Computed values

| Compound | Space group | System | Functional | Result |
|---|---|---|---|---|
| ZrMoS4 | - | sheet | GGA-PBE | density of states within about 0.2 eV of the Fermi energy 0.607 states/eV per atom |
| PdPt2 | #164 | on the lattice of PdNi2 | r²SCAN | density of states within about 0.2 eV of the Fermi energy 1.259 states/eV per atom; Fermi velocity averaged over the Fermi surface 4.612 10⁵ m/s |